DFT results

Formula & Space group & System & Method & Result \\
\hline
tetragonal Co3NbRu3Ta & P-4m2, #115 & - & SevenNet-0 (machine-learned potential) & ΔH_f -0.13 eV/atom \\
cubic GeMnRhRu & F-43m, #216 & -3% biaxial strain in the (001) plane & r2SCAN & volume per atom 13.3 A^3/atom \\